Calculated properties

Within r²SCAN, Ge substituting for Al in La5Pd2Al (Fmmm) (1 in 4) is found to have an energy of substitution of -1.22 eV.
Within GGA-PBEsol, a neutral zinc-on-beryllium antisite (site 3 of 5) in Be5Zn5S8Te2 (Cm) (pure-element reservoirs, 40-atom supercell) is found to have a formation enthalpy of 0.38 eV.
Within HSE06, Co6Fe3Al2In (Immm) is found to have a calculated energy band gap of 0.00 eV.
A neutral Ga vacancy (site 8 of 8) in Ga8Te3Se3S2 (Cm) (32-atom cell) was studied in rVV10, where its average nearest-neighbor outward relaxation at the defect site equals -0.249 Å and its largest displacement of a host atom equals 1.174 Å.
Within GGA-PBEsol, the (100) surface of YCoGe2 (Cmcm) (8.2 Å thin film) is found to have a surface formation energy of 1.51 J m-2.
Within MS-PBEl, a (0001) film of Sc6Sn2O (about 10 Å thick (on the ordered crystal's own axes)) is found to have a DOS within ~0.2 eV of E_F of 1.184 states/eV per atom.
Within r²SCAN, F substituting for O in BaVO2H (Pmmm) (1 in 12) is found to have a DOS within ~0.4 eV of E_F of 0.270 states/eV per atom, a spin polarization near E_F of 99.04 %, a total spin moment per cell of 13 Bohr magnetons and a maximum spin magnetic moment on a single atom of 1.994 Bohr magnetons.
Within r2SCAN+D3(BJ)-ATM, BaYBSe4 (P21/m) is found to have a calculated max. energy gap near E_F of 1.723 eV and a calculated ε(lowest unoccupied) − ε(highest occupied) of 1.723 eV.
The (010) surface of TaNb2Mo3 (Cmmm) (9.2 Å thin film) was studied in PET-OMat-S (machine-learned potential), where its surface formation energy equals 2.41 J m-2.
Ta5Te2 (I4/mmm) was studied in rVV10, where its DOS within ~0.2 eV of E_F equals 0.680 states/eV per atom, its shear modulus (VRH average) equals 29.41 GPa, its Hill-averaged Young's modulus equals 77.10 GPa, its elastic modulus C11 equals 174.2 GPa, its elastic modulus C12 equals 54.08 GPa and its elastic modulus C13 equals 33.60 GPa.
Within PET-OMat-S (machine-learned potential), the (110) surface of FeCo5 (P4/mmm) (3.5 Å thin film) is found to have a surface formation energy of 2.53 J m-2.
Indium substituting for mercury in AgHg2AlTe4 (I-42m) (with 10% indium) was studied in HSE06, where its calculated max. energy gap near E_F equals 0.835 eV and its calculated ε(lowest unoccupied) − ε(highest occupied) equals 0.000 eV.